Relaxed structures from a DFT study of these cases:
- a 2-atom Zn cluster on Si(100)-(2×1), with one H on each dimer atom
- a single Zn adatom on Si(100)-(2×1), with one H on each dimer atom
- a 3-atom Zn cluster on Si(100)-(2×1), with one H on each dimer atom
- a 4-atom Zn cluster on Si(100)-(2×1), with one H on each dimer atom
- a 5-atom Zn cluster on Si(100)-(2×1), with one H on each dimer atom
- a 6-atom Zn cluster on Si(100)-(2×1), with one H on each dimer atom

They can include metastable forms and reference structures, such as a clean host or a free molecule. Learned potentials proposed many of the starting structures, and made any amorphous part.

A slab (H24Si56Zn5), relaxed in r2SCAN+rVV10 with the first 32 atoms held:
85
Lattice="10.8715 0 0 0 10.8715 0 0 0 28.8" pbc="T T F"
H 0.804 0.807 2.006
H 6.238 0.805 2
H 1.911 1.913 2.006
H 7.349 1.916 2
H 3.522 3.525 2.006
H 8.956 3.523 2
H 4.629 4.631 2.006
H 10.066 4.633 2
H 0.802 6.241 2
H 6.24 6.243 2.006
H 7.347 7.349 2.006
H 1.913 7.351 2
H 3.52 8.959 2
H 8.958 8.961 2.006
H 4.631 10.069 2
H 10.064 10.067 2.006
Si -0.001 0.001 2.928
Si 5.434 0.001 2.928
Si 2.716 2.719 2.928
Si 8.152 2.719 2.928
Si -0.001 5.437 2.928
Si 5.434 5.437 2.928
Si 2.716 8.155 2.928
Si 8.152 8.155 2.928
Si 4.076 1.36 4.287
Si 9.511 1.36 4.287
Si 1.358 4.078 4.287
Si 6.793 4.078 4.287
Si 4.076 6.796 4.287
Si 9.511 6.796 4.287
Si 1.358 9.514 4.287
Si 6.793 9.514 4.287
Si 8.134 0.018 5.647
Si 5.451 2.7 5.647
Si 10.851 2.743 5.643
Si 8.176 5.418 5.643
Si 2.693 5.457 5.642
Si 0.018 8.132 5.642
Si 5.416 8.174 5.641
Si 2.736 10.854 5.64
Si 1.357 1.363 6.923
Si 4.068 4.083 6.931
Si 6.796 6.796 6.923
Si 9.516 9.506 6.93
Si 6.792 1.358 7.076
Si 9.525 4.091 7.079
Si 1.354 6.793 7.074
Si 4.067 9.505 7.065
Si 5.42 5.456 8.239
Si 0.018 10.859 8.239
Si 2.703 2.727 8.251
Si 8.16 8.141 8.251
Si 8.162 2.729 8.452
Si 0.01 5.448 8.502
Si 2.709 8.147 8.469
Si 5.421 10.86 8.459
Si 9.588 1.296 9.687
Si 3.998 1.417 9.708
Si 6.73 4.155 9.687
Si 6.85 9.436 9.708
Si 1.43 4.016 9.785
Si 4.128 6.74 9.78
Si 9.45 6.869 9.785
Si 1.302 9.566 9.78
Si 0.492 2.194 10.946
Si 4.987 3.172 10.91
Si 7.627 5.93 10.946
Si 8.605 10.425 10.91
Si 2.215 0.516 10.958
Si 3.301 4.863 10.952
Si 5.95 7.653 10.958
Si 10.296 8.739 10.952
Zn 2.595 8.034 11.771
Zn 0.069 5.509 12.182
H 0.088 2.516 12.349
H 5.368 2.804 12.306
H 7.949 5.526 12.349
H 8.238 10.806 12.306
H 2.591 0.173 12.364
H 3.022 5.166 12.389
H 5.607 8.029 12.364
H 10.6 8.461 12.389
Zn 1.524 6.959 13.84
Zn 0.942 4.515 14.491
Zn 9.948 6.389 14.489

A slab (H24Si56Zn5), relaxed in r2SCAN+rVV10 with the first 32 atoms held:
85
Lattice="10.8715 0 0 0 10.8715 0 0 0 28.8" pbc="T T F"
H 0.804 0.807 2.006
H 6.238 0.805 2
H 1.911 1.913 2.006
H 7.349 1.916 2
H 3.522 3.525 2.006
H 8.956 3.523 2
H 4.629 4.631 2.006
H 10.066 4.633 2
H 0.802 6.241 2
H 6.24 6.243 2.006
H 7.347 7.349 2.006
H 1.913 7.351 2
H 3.52 8.959 2
H 8.958 8.961 2.006
H 4.631 10.069 2
H 10.064 10.067 2.006
Si -0.001 0.001 2.928
Si 5.434 0.001 2.928
Si 2.716 2.719 2.928
Si 8.152 2.719 2.928
Si -0.001 5.437 2.928
Si 5.434 5.437 2.928
Si 2.716 8.155 2.928
Si 8.152 8.155 2.928
Si 4.076 1.36 4.287
Si 9.511 1.36 4.287
Si 1.358 4.078 4.287
Si 6.793 4.078 4.287
Si 4.076 6.796 4.287
Si 9.511 6.796 4.287
Si 1.358 9.514 4.287
Si 6.793 9.514 4.287
Si 8.135 0.02 5.647
Si 5.453 2.702 5.647
Si 10.852 2.737 5.64
Si 8.171 5.418 5.64
Si 2.697 5.461 5.642
Si 0.022 8.135 5.642
Si 5.41 8.174 5.643
Si 2.736 10.849 5.643
Si 1.359 1.359 6.923
Si 4.07 4.084 6.93
Si 6.792 6.797 6.924
Si 9.518 9.508 6.93
Si 6.795 1.362 7.076
Si 9.521 4.088 7.064
Si 1.36 6.798 7.075
Si 4.062 9.5 7.08
Si 2.697 2.735 8.242
Si 5.428 5.449 8.248
Si 8.168 8.135 8.242
Si 0.011 10.866 8.248
Si 8.167 2.734 8.457
Si 0.006 5.445 8.472
Si 2.704 8.143 8.503
Si 5.424 10.862 8.454
Si 9.591 1.306 9.706
Si 3.998 1.424 9.688
Si 6.74 4.158 9.705
Si 6.857 9.437 9.688
Si 1.417 4.03 9.784
Si 4.14 6.721 9.784
Si 9.463 6.855 9.785
Si 1.282 9.578 9.784
Si 2.222 0.528 10.949
Si 4.989 3.164 10.908
Si 5.96 7.661 10.948
Si 8.598 10.427 10.909
Si 0.501 2.207 10.958
Si 3.298 4.848 10.953
Si 7.639 5.94 10.959
Si 10.282 8.736 10.954
Zn 0.184 5.622 11.806
Zn 2.559 7.997 12.156
H 5.358 2.783 12.304
H 5.632 8.064 12.35
H 8.217 10.796 12.305
H 2.625 0.199 12.351
H 0.117 2.553 12.361
H 3 5.123 12.392
H 7.979 5.558 12.364
H 10.559 8.438 12.393
Zn 1.206 6.628 13.96
Zn 3.682 7.235 14.457
Zn 1.81 9.101 14.471

A slab (H24Si56Zn5), relaxed in r2SCAN+rVV10 with the first 32 atoms held:
85
Lattice="10.8715 0 0 0 10.8715 0 0 0 28.8" pbc="T T F"
H 0.804 0.807 2.006
H 6.238 0.805 2
H 1.911 1.913 2.006
H 7.349 1.916 2
H 3.522 3.525 2.006
H 8.956 3.523 2
H 4.629 4.631 2.006
H 10.066 4.633 2
H 0.802 6.241 2
H 6.24 6.243 2.006
H 7.347 7.349 2.006
H 1.913 7.351 2
H 3.52 8.959 2
H 8.958 8.961 2.006
H 4.631 10.069 2
H 10.064 10.067 2.006
Si -0.001 0.001 2.928
Si 5.434 0.001 2.928
Si 2.716 2.719 2.928
Si 8.152 2.719 2.928
Si -0.001 5.437 2.928
Si 5.434 5.437 2.928
Si 2.716 8.155 2.928
Si 8.152 8.155 2.928
Si 4.076 1.36 4.287
Si 9.511 1.36 4.287
Si 1.358 4.078 4.287
Si 6.793 4.078 4.287
Si 4.076 6.796 4.287
Si 9.511 6.796 4.287
Si 1.358 9.514 4.287
Si 6.793 9.514 4.287
Si 8.137 0.016 5.641
Si 5.45 2.704 5.641
Si 10.849 2.732 5.644
Si 8.165 5.416 5.645
Si 2.697 5.457 5.636
Si 0.018 8.136 5.636
Si 5.421 8.176 5.645
Si 2.737 10.86 5.645
Si 1.357 1.36 6.939
Si 4.071 4.083 6.929
Si 6.793 6.796 6.94
Si 9.516 9.509 6.93
Si 6.793 1.36 7.062
Si 9.497 4.064 7.066
Si 1.357 6.796 7.055
Si 4.089 9.528 7.067
Si 2.697 2.744 8.252
Si 5.409 5.457 8.253
Si 8.178 8.135 8.253
Si 0.019 10.847 8.254
Si 10.859 5.426 8.433
Si 2.728 8.166 8.433
Si 5.449 0.016 8.482
Si 8.137 2.704 8.483
Si 9.568 1.256 9.744
Si 4.02 1.465 9.744
Si 6.688 4.134 9.744
Si 6.898 9.458 9.743
Si 1.382 4.043 9.762
Si 4.111 6.772 9.764
Si 9.476 6.819 9.764
Si 1.334 9.549 9.765
Si 2.212 0.536 10.921
Si 0.505 2.185 10.921
Si 4.834 3.32 10.945
Si 7.617 5.943 10.921
Si 5.969 7.65 10.921
Si 8.752 10.273 10.945
Si 3.143 5.01 10.97
Si 10.442 8.582 10.969
Zn 8.574 3.145 11.637
Zn 10.42 4.986 11.607
Zn 3.165 8.603 11.608
Zn 5.007 10.448 11.633
Zn 6.792 1.359 11.798
H 2.455 0.315 12.382
H 0.262 2.409 12.381
H 5.15 3.004 12.379
H 2.807 5.344 12.384
H 7.84 5.7 12.382
H 5.746 7.893 12.382
H 10.776 8.247 12.385
H 8.437 10.589 12.378

A slab (H24Si56Zn5), relaxed in r2SCAN+rVV10 with the first 32 atoms held:
85
Lattice="10.8715 0 0 0 10.8715 0 0 0 28.8" pbc="T T F"
H 0.804 0.807 2.006
H 6.238 0.805 2
H 1.911 1.913 2.006
H 7.349 1.916 2
H 3.522 3.525 2.006
H 8.956 3.523 2
H 4.629 4.631 2.006
H 10.066 4.633 2
H 0.802 6.241 2
H 6.24 6.243 2.006
H 7.347 7.349 2.006
H 1.913 7.351 2
H 3.52 8.959 2
H 8.958 8.961 2.006
H 4.631 10.069 2
H 10.064 10.067 2.006
Si -0.001 0.001 2.928
Si 5.434 0.001 2.928
Si 2.716 2.719 2.928
Si 8.152 2.719 2.928
Si -0.001 5.437 2.928
Si 5.434 5.437 2.928
Si 2.716 8.155 2.928
Si 8.152 8.155 2.928
Si 4.076 1.36 4.287
Si 9.511 1.36 4.287
Si 1.358 4.078 4.287
Si 6.793 4.078 4.287
Si 4.076 6.796 4.287
Si 9.511 6.796 4.287
Si 1.358 9.514 4.287
Si 6.793 9.514 4.287
Si 8.131 0.015 5.645
Si 5.448 2.698 5.645
Si 10.851 2.738 5.635
Si 8.171 5.418 5.636
Si 2.703 5.458 5.645
Si 0.02 8.141 5.645
Si 5.42 8.17 5.642
Si 2.732 10.858 5.642
Si 1.353 1.365 6.929
Si 4.075 4.078 6.938
Si 6.798 6.791 6.929
Si 9.511 9.514 6.938
Si 6.777 1.344 7.069
Si 9.511 4.078 7.055
Si 1.374 6.812 7.068
Si 4.075 9.514 7.064
Si 10.852 0.024 8.252
Si 2.693 2.737 8.252
Si 5.457 5.419 8.252
Si 8.17 8.132 8.252
Si 8.141 2.708 8.433
Si 0.01 5.448 8.433
Si 2.733 8.171 8.486
Si 5.418 10.856 8.487
Si 3.97 1.417 9.747
Si 4.181 6.739 9.747
Si 6.85 9.408 9.747
Si 1.301 9.619 9.747
Si 9.539 1.324 9.759
Si 1.393 4.051 9.76
Si 6.758 4.106 9.759
Si 9.484 6.832 9.759
Si 2.118 0.6 10.948
Si 4.899 3.226 10.92
Si 3.252 4.93 10.92
Si 6.033 7.556 10.948
Si 10.364 8.69 10.92
Si 8.659 10.338 10.92
Si 0.428 2.289 10.968
Si 7.723 5.867 10.968
Zn 7.677 2.244 11.574
Zn 0.476 5.915 11.574
Zn 5.854 0.423 11.666
Zn 2.299 7.738 11.665
Zn 4.077 9.517 11.783
H 2.428 0.29 12.384
H 0.086 2.631 12.38
H 5.121 2.986 12.382
H 3.03 5.17 12.382
H 8.065 5.525 12.38
H 5.724 7.866 12.384
H 10.605 8.468 12.381
H 8.419 10.559 12.382

A slab (H24Si56Zn5), relaxed in PBEsol with the first 32 atoms held:
85
Lattice="10.8715 0 0 0 10.8715 0 0 0 28.8" pbc="T T F"
H 0.804 0.807 2.006
H 6.238 0.805 2
H 1.911 1.913 2.006
H 7.349 1.916 2
H 3.522 3.525 2.006
H 8.956 3.523 2
H 4.629 4.631 2.006
H 10.066 4.633 2
H 0.802 6.241 2
H 6.24 6.243 2.006
H 7.347 7.349 2.006
H 1.913 7.351 2
H 3.52 8.959 2
H 8.958 8.961 2.006
H 4.631 10.069 2
H 10.064 10.067 2.006
Si -0.001 0.001 2.928
Si 5.434 0.001 2.928
Si 2.716 2.719 2.928
Si 8.152 2.719 2.928
Si -0.001 5.437 2.928
Si 5.434 5.437 2.928
Si 2.716 8.155 2.928
Si 8.152 8.155 2.928
Si 4.076 1.36 4.287
Si 9.511 1.36 4.287
Si 1.358 4.078 4.287
Si 6.793 4.078 4.287
Si 4.076 6.796 4.287
Si 9.511 6.796 4.287
Si 1.358 9.514 4.287
Si 6.793 9.514 4.287
Si 8.131 0.015 5.641
Si 5.449 2.698 5.641
Si 10.851 2.738 5.632
Si 8.171 5.418 5.632
Si 2.703 5.458 5.641
Si 0.02 8.141 5.641
Si 5.418 8.171 5.637
Si 2.733 10.857 5.637
Si 1.354 1.364 6.923
Si 4.075 4.078 6.934
Si 6.797 6.793 6.923
Si 9.511 9.514 6.934
Si 9.511 4.078 7.049
Si 6.774 1.341 7.06
Si 1.376 6.815 7.06
Si 4.075 9.514 7.056
Si 10.853 0.025 8.245
Si 2.693 2.737 8.246
Si 5.458 5.419 8.245
Si 8.17 8.131 8.246
Si 8.139 2.706 8.418
Si 0.012 5.45 8.418
Si 2.734 8.172 8.477
Si 5.417 10.855 8.477
Si 9.537 1.325 9.744
Si 3.965 1.411 9.738
Si 1.393 4.052 9.745
Si 6.758 4.104 9.745
Si 4.185 6.745 9.738
Si 9.485 6.831 9.745
Si 6.844 9.404 9.738
Si 1.306 9.624 9.738
Si 2.111 0.606 10.942
Si 4.902 3.224 10.905
Si 3.249 4.932 10.905
Si 6.039 7.55 10.942
Si 10.365 8.688 10.905
Si 8.657 10.34 10.905
Si 0.42 2.297 10.958
Si 7.731 5.858 10.958
Zn 5.868 0.435 11.5
Zn 7.703 2.269 11.505
Zn 0.451 5.889 11.504
Zn 2.285 7.724 11.501
Zn 4.077 9.515 11.487
H 2.448 0.27 12.38
H 0.064 2.653 12.376
H 5.147 2.973 12.374
H 3.003 5.184 12.374
H 8.086 5.503 12.376
H 5.703 7.886 12.379
H 10.616 8.442 12.375
H 8.406 10.586 12.374

A slab (H24Si56Zn5), relaxed in rev-vdW-DF2 with the first 32 atoms held:
85
Lattice="10.8715 0 0 0 10.8715 0 0 0 28.8" pbc="T T F"
H 0.804 0.807 2.006
H 6.238 0.805 2
H 1.911 1.913 2.006
H 7.349 1.916 2
H 3.522 3.525 2.006
H 8.956 3.523 2
H 4.629 4.631 2.006
H 10.066 4.633 2
H 0.802 6.241 2
H 6.24 6.243 2.006
H 7.347 7.349 2.006
H 1.913 7.351 2
H 3.52 8.959 2
H 8.958 8.961 2.006
H 4.631 10.069 2
H 10.064 10.067 2.006
Si -0.001 0.001 2.928
Si 5.434 0.001 2.928
Si 2.716 2.719 2.928
Si 8.152 2.719 2.928
Si -0.001 5.437 2.928
Si 5.434 5.437 2.928
Si 2.716 8.155 2.928
Si 8.152 8.155 2.928
Si 4.076 1.36 4.287
Si 9.511 1.36 4.287
Si 1.358 4.078 4.287
Si 6.793 4.078 4.287
Si 4.076 6.796 4.287
Si 9.511 6.796 4.287
Si 1.358 9.514 4.287
Si 6.793 9.514 4.287
Si 10.849 2.74 5.649
Si 8.174 5.415 5.649
Si 8.13 0.017 5.655
Si 5.451 2.697 5.655
Si 2.701 5.459 5.655
Si 0.021 8.139 5.655
Si 5.416 8.173 5.65
Si 2.735 10.854 5.65
Si 1.356 1.362 6.94
Si 6.795 6.794 6.94
Si 4.075 4.078 6.952
Si 9.511 9.514 6.952
Si 6.777 1.344 7.094
Si 9.511 4.078 7.088
Si 1.374 6.812 7.093
Si 4.075 9.514 7.088
Si 10.86 0.019 8.273
Si 2.699 2.729 8.274
Si 5.452 5.427 8.273
Si 8.162 8.136 8.273
Si 8.14 2.706 8.477
Si 0.011 5.45 8.476
Si 2.733 8.171 8.519
Si 5.418 10.856 8.52
Si 9.55 1.316 9.773
Si 3.984 1.42 9.778
Si 1.401 4.04 9.773
Si 6.749 4.117 9.771
Si 4.168 6.737 9.777
Si 9.473 6.839 9.772
Si 6.854 9.421 9.777
Si 1.298 9.605 9.778
Si 4.909 3.235 10.946
Si 3.243 4.922 10.946
Si 10.355 8.68 10.946
Si 8.668 10.346 10.946
Si 2.133 0.585 10.989
Si 0.437 2.281 10.992
Si 7.714 5.875 10.991
Si 6.019 7.571 10.988
Zn 4.073 9.512 11.568
Zn 5.916 0.485 11.939
Zn 2.229 7.668 11.938
Zn 7.895 2.461 12.089
Zn 0.253 5.691 12.088
H 2.403 0.314 12.449
H 0.1 2.618 12.418
H 5.147 3 12.415
H 3.006 5.159 12.415
H 8.052 5.536 12.417
H 5.747 7.843 12.447
H 10.592 8.442 12.415
H 8.432 10.584 12.415

A slab (H24Si56Zn5), relaxed in PBEsol with the first 32 atoms held:
85
Lattice="10.8715 0 0 0 10.8715 0 0 0 28.8" pbc="T T F"
H 0.804 0.807 2.006
H 6.238 0.805 2
H 1.911 1.913 2.006
H 7.349 1.916 2
H 3.522 3.525 2.006
H 8.956 3.523 2
H 4.629 4.631 2.006
H 10.066 4.633 2
H 0.802 6.241 2
H 6.24 6.243 2.006
H 7.347 7.349 2.006
H 1.913 7.351 2
H 3.52 8.959 2
H 8.958 8.961 2.006
H 4.631 10.069 2
H 10.064 10.067 2.006
Si -0.001 0.001 2.928
Si 5.434 0.001 2.928
Si 2.716 2.719 2.928
Si 8.152 2.719 2.928
Si -0.001 5.437 2.928
Si 5.434 5.437 2.928
Si 2.716 8.155 2.928
Si 8.152 8.155 2.928
Si 4.076 1.36 4.287
Si 9.511 1.36 4.287
Si 1.358 4.078 4.287
Si 6.793 4.078 4.287
Si 4.076 6.796 4.287
Si 9.511 6.796 4.287
Si 1.358 9.514 4.287
Si 6.793 9.514 4.287
Si 8.133 0.02 5.645
Si 5.453 2.699 5.645
Si 10.849 2.743 5.639
Si 8.177 5.416 5.639
Si 2.695 5.456 5.638
Si 0.017 8.133 5.638
Si 5.416 8.175 5.638
Si 2.736 10.855 5.638
Si 1.357 1.363 6.917
Si 4.07 4.082 6.925
Si 6.797 6.795 6.917
Si 9.515 9.509 6.925
Si 6.793 1.359 7.073
Si 9.52 4.087 7.073
Si 1.353 6.791 7.062
Si 4.071 9.509 7.06
Si 2.703 2.727 8.243
Si 5.422 5.455 8.235
Si 8.16 8.142 8.243
Si 0.017 10.861 8.235
Si 8.16 2.727 8.453
Si 0.006 5.444 8.484
Si 2.709 8.147 8.451
Si 5.425 10.863 8.455
Si 9.589 1.294 9.686
Si 3.999 1.421 9.698
Si 6.727 4.155 9.686
Si 6.854 9.437 9.699
Si 1.424 4.018 9.765
Si 4.124 6.743 9.759
Si 9.452 6.862 9.765
Si 1.305 9.562 9.759
Si 2.216 0.511 10.938
Si 0.502 2.192 10.931
Si 4.968 3.189 10.9
Si 3.281 4.88 10.934
Si 7.625 5.94 10.931
Si 5.944 7.654 10.938
Si 10.313 8.719 10.934
Si 8.623 10.406 10.9
Zn 2.594 8.032 11.704
Zn 0.059 5.497 11.96
H 5.342 2.823 12.311
H 8.256 10.78 12.311
H 2.591 0.148 12.353
H 0.125 2.544 12.353
H 2.967 5.189 12.384
H 7.977 5.563 12.353
H 5.582 8.029 12.353
H 10.623 8.405 12.384
Zn 1.462 6.898 13.714
Zn 0.866 4.434 14.26
Zn 9.869 6.308 14.26

A slab (H24Si56Zn5), relaxed in rev-vdW-DF2 with the first 32 atoms held:
85
Lattice="10.8715 0 0 0 10.8715 0 0 0 28.8" pbc="T T F"
H 0.804 0.807 2.006
H 6.238 0.805 2
H 1.911 1.913 2.006
H 7.349 1.916 2
H 3.522 3.525 2.006
H 8.956 3.523 2
H 4.629 4.631 2.006
H 10.066 4.633 2
H 0.802 6.241 2
H 6.24 6.243 2.006
H 7.347 7.349 2.006
H 1.913 7.351 2
H 3.52 8.959 2
H 8.958 8.961 2.006
H 4.631 10.069 2
H 10.064 10.067 2.006
Si -0.001 0.001 2.928
Si 5.434 0.001 2.928
Si 2.716 2.719 2.928
Si 8.152 2.719 2.928
Si -0.001 5.437 2.928
Si 5.434 5.437 2.928
Si 2.716 8.155 2.928
Si 8.152 8.155 2.928
Si 4.076 1.36 4.287
Si 9.511 1.36 4.287
Si 1.358 4.078 4.287
Si 6.793 4.078 4.287
Si 4.076 6.796 4.287
Si 9.511 6.796 4.287
Si 1.358 9.514 4.287
Si 6.793 9.514 4.287
Si 8.133 0.018 5.655
Si 5.452 2.7 5.655
Si 10.851 2.743 5.653
Si 8.176 5.418 5.653
Si 2.694 5.458 5.653
Si 0.019 8.132 5.653
Si 5.415 8.174 5.652
Si 2.736 10.853 5.652
Si 1.357 1.362 6.942
Si 4.071 4.082 6.947
Si 6.796 6.795 6.942
Si 9.515 9.509 6.947
Si 6.791 1.357 7.092
Si 9.524 4.091 7.097
Si 1.357 6.795 7.097
Si 4.065 9.503 7.09
Si 2.707 2.725 8.275
Si 5.424 5.451 8.268
Si 8.159 8.146 8.275
Si 0.013 10.862 8.268
Si 8.16 2.727 8.479
Si 0.01 5.448 8.527
Si 2.708 8.147 8.511
Si 5.422 10.86 8.486
Si 9.583 1.298 9.726
Si 4.001 1.417 9.744
Si 6.731 4.149 9.726
Si 6.85 9.439 9.744
Si 1.433 4.015 9.805
Si 4.134 6.732 9.808
Si 9.448 6.871 9.805
Si 1.293 9.572 9.808
Si 2.211 0.519 10.996
Si 0.489 2.203 10.984
Si 4.983 3.173 10.961
Si 3.287 4.872 10.998
Si 7.636 5.927 10.984
Si 5.952 7.649 10.996
Si 10.305 8.725 10.998
Si 8.606 10.421 10.961
Zn 2.633 8.071 11.994
H 2.59 0.179 12.414
H 0.09 2.533 12.397
H 5.371 2.796 12.364
H 2.988 5.181 12.44
Zn 0.065 5.504 12.444
H 7.966 5.528 12.397
H 5.612 8.028 12.414
H 10.615 8.426 12.44
H 8.229 10.81 12.364
Zn 1.537 6.974 14.209
Zn 0.931 4.4 14.831
Zn 9.834 6.371 14.831

A slab (H24Si56Zn6), relaxed in r2SCAN+rVV10 with the first 32 atoms held:
86
Lattice="10.8715 0 0 0 10.8715 0 0 0 28.8" pbc="T T F"
H 0.804 0.807 2.006
H 6.238 0.805 2
H 1.911 1.913 2.006
H 7.349 1.916 2
H 3.522 3.525 2.006
H 8.956 3.523 2
H 4.629 4.631 2.006
H 10.066 4.633 2
H 0.802 6.241 2
H 6.24 6.243 2.006
H 7.347 7.349 2.006
H 1.913 7.351 2
H 3.52 8.959 2
H 8.958 8.961 2.006
H 4.631 10.069 2
H 10.064 10.067 2.006
Si -0.001 0.001 2.928
Si 5.434 0.001 2.928
Si 2.716 2.719 2.928
Si 8.152 2.719 2.928
Si -0.001 5.437 2.928
Si 5.434 5.437 2.928
Si 2.716 8.155 2.928
Si 8.152 8.155 2.928
Si 4.076 1.36 4.287
Si 9.511 1.36 4.287
Si 1.358 4.078 4.287
Si 6.793 4.078 4.287
Si 4.076 6.796 4.287
Si 9.511 6.796 4.287
Si 1.358 9.514 4.287
Si 6.793 9.514 4.287
Si 8.133 0.02 5.646
Si 5.454 2.7 5.646
Si 10.848 2.736 5.637
Si 8.169 5.415 5.637
Si 2.698 5.456 5.649
Si 0.017 8.137 5.649
Si 5.417 8.176 5.639
Si 2.738 10.855 5.639
Si 1.354 1.358 6.916
Si 4.082 4.079 6.934
Si 6.791 6.792 6.916
Si 9.512 9.52 6.933
Si 6.797 1.363 7.071
Si 9.494 4.061 7.058
Si 1.357 6.796 7.077
Si 4.087 9.525 7.064
Si 2.712 2.71 8.235
Si 8.143 8.151 8.235
Si 10.866 0.019 8.25
Si 5.453 5.433 8.25
Si 10.848 5.415 8.444
Si 5.445 0.011 8.482
Si 8.143 2.71 8.488
Si 2.734 8.172 8.453
Si 1.4 4 9.692
Si 4.154 6.747 9.697
Si 9.433 6.839 9.692
Si 1.308 9.592 9.697
Si 9.552 1.288 9.794
Si 4.011 1.435 9.77
Si 6.722 4.118 9.795
Si 6.869 9.449 9.77
Si 4.83 3.312 10.944
Si 3.139 5.006 10.9
Si 10.439 8.578 10.9
Si 8.746 10.268 10.944
Si 2.205 0.5 10.964
Si 0.509 2.218 10.957
Si 7.651 5.948 10.957
Si 5.933 7.644 10.964
Zn 5.898 0.465 11.683
Zn 7.791 2.359 11.805
H 2.762 5.38 12.294
H 10.813 8.2 12.294
H 2.565 0.117 12.362
H 0.17 2.619 12.364
H 5.088 3.024 12.392
H 8.052 5.608 12.364
H 5.551 8.003 12.362
H 8.457 10.526 12.391
Zn 6.703 1.264 14.014
Zn 9.233 1.991 14.34
Zn 7.415 3.799 14.335
Zn 7.562 2.133 16.315

A slab (H24Si56Zn6), relaxed in r2SCAN+rVV10 with the first 32 atoms held:
86
Lattice="10.8715 0 0 0 10.8715 0 0 0 28.8" pbc="T T F"
H 0.804 0.807 2.006
H 6.238 0.805 2
H 1.911 1.913 2.006
H 7.349 1.916 2
H 3.522 3.525 2.006
H 8.956 3.523 2
H 4.629 4.631 2.006
H 10.066 4.633 2
H 0.802 6.241 2
H 6.24 6.243 2.006
H 7.347 7.349 2.006
H 1.913 7.351 2
H 3.52 8.959 2
H 8.958 8.961 2.006
H 4.631 10.069 2
H 10.064 10.067 2.006
Si -0.001 0.001 2.928
Si 5.434 0.001 2.928
Si 2.716 2.719 2.928
Si 8.152 2.719 2.928
Si -0.001 5.437 2.928
Si 5.434 5.437 2.928
Si 2.716 8.155 2.928
Si 8.152 8.155 2.928
Si 4.076 1.36 4.287
Si 9.511 1.36 4.287
Si 1.358 4.078 4.287
Si 6.793 4.078 4.287
Si 4.076 6.796 4.287
Si 9.511 6.796 4.287
Si 1.358 9.514 4.287
Si 6.793 9.514 4.287
Si 8.129 0.017 5.646
Si 5.45 2.696 5.646
Si 10.86 2.737 5.642
Si 8.17 5.427 5.642
Si 2.7 5.455 5.644
Si 0.017 8.138 5.644
Si 5.414 8.174 5.644
Si 2.736 10.852 5.644
Si 1.368 1.362 6.933
Si 4.07 4.071 6.932
Si 6.795 6.806 6.933
Si 9.505 9.508 6.931
Si 6.777 1.344 7.073
Si 9.527 4.094 7.053
Si 1.368 6.806 7.061
Si 4.062 9.5 7.07
Si 5.426 5.443 8.237
Si 0.005 10.864 8.237
Si 2.72 2.718 8.272
Si 8.151 8.158 8.272
Si 8.16 2.727 8.414
Si 0.021 5.459 8.462
Si 2.71 8.149 8.498
Si 5.406 10.845 8.479
Si 9.571 1.322 9.666
Si 6.755 4.138 9.666
Si 4.003 1.389 9.77
Si 1.432 4.045 9.779
Si 4.134 6.713 9.79
Si 9.479 6.87 9.779
Si 6.822 9.442 9.77
Si 1.275 9.572 9.789
Si 0.44 2.261 10.933
Si 5.027 3.166 10.915
Si 7.695 5.878 10.933
Si 8.6 10.465 10.914
Si 2.128 0.562 10.952
Si 3.322 4.838 10.971
Si 5.996 7.566 10.952
Si 10.271 8.76 10.971
Zn 0.555 5.993 11.576
Zn 2.381 7.819 11.783
Zn 5.346 10.785 12.13
H 0.048 2.596 12.335
H 5.431 2.849 12.319
H 8.03 5.486 12.335
H 8.282 10.869 12.319
H 2.396 0.263 12.391
H 3.05 5.121 12.416
H 5.697 7.834 12.391
H 10.554 8.488 12.416
Zn 3.728 9.166 13.451
Zn 4.215 0.658 14.409
Zn 6.092 9.655 14.409

A slab (H24Si56Zn6), relaxed in r2SCAN+rVV10 with the first 32 atoms held:
86
Lattice="10.8715 0 0 0 10.8715 0 0 0 28.8" pbc="T T F"
H 0.804 0.807 2.006
H 6.238 0.805 2
H 1.911 1.913 2.006
H 7.349 1.916 2
H 3.522 3.525 2.006
H 8.956 3.523 2
H 4.629 4.631 2.006
H 10.066 4.633 2
H 0.802 6.241 2
H 6.24 6.243 2.006
H 7.347 7.349 2.006
H 1.913 7.351 2
H 3.52 8.959 2
H 8.958 8.961 2.006
H 4.631 10.069 2
H 10.064 10.067 2.006
Si -0.001 0.001 2.928
Si 5.434 0.001 2.928
Si 2.716 2.719 2.928
Si 8.152 2.719 2.928
Si -0.001 5.437 2.928
Si 5.434 5.437 2.928
Si 2.716 8.155 2.928
Si 8.152 8.155 2.928
Si 4.076 1.36 4.287
Si 9.511 1.36 4.287
Si 1.358 4.078 4.287
Si 6.793 4.078 4.287
Si 4.076 6.796 4.287
Si 9.511 6.796 4.287
Si 1.358 9.514 4.287
Si 6.793 9.514 4.287
Si 8.128 0.022 5.644
Si 5.454 2.695 5.644
Si 10.848 2.745 5.642
Si 8.18 5.413 5.641
Si 2.691 5.46 5.643
Si 0.022 8.128 5.641
Si 5.414 8.179 5.642
Si 2.741 10.853 5.643
Si 1.361 1.368 6.918
Si 4.068 4.075 6.92
Si 6.801 6.798 6.914
Si 9.509 9.505 6.917
Si 6.791 1.359 7.083
Si 9.515 4.08 7.087
Si 1.355 6.792 7.086
Si 4.08 9.519 7.082
Si 10.87 0.001 8.217
Si 5.441 5.434 8.216
Si 8.157 8.148 8.246
Si 2.708 2.726 8.252
Si 5.435 0.003 8.491
Si 8.152 2.718 8.475
Si 10.87 5.437 8.497
Si 2.718 8.157 8.47
Si 9.586 1.277 9.705
Si 3.996 1.439 9.737
Si 6.716 4.153 9.712
Si 4.162 6.725 9.696
Si 6.871 9.435 9.733
Si 1.287 9.597 9.704
Si 1.419 4.004 9.76
Si 9.433 6.86 9.751
Si 2.205 0.505 10.948
Si 0.489 2.194 10.948
Si 4.935 3.23 10.945
Si 3.244 4.938 10.917
Si 5.936 7.644 10.942
Si 10.369 8.673 10.918
Si 8.664 10.37 10.943
Si 7.63 5.933 10.951
H 2.578 0.105 12.341
H 0.07 2.532 12.34
H 5.308 2.877 12.348
H 2.995 5.453 12.331
H 7.982 5.533 12.345
H 5.525 8.023 12.334
H 10.852 8.402 12.337
H 8.311 10.75 12.343
Zn 0.399 5.763 13.244
Zn 1.997 3.891 13.999
Zn 9.479 7.368 14.149
Zn 3.551 8.779 14.149
Zn 1.021 8.29 14.236
Zn 2.965 6.277 14.297
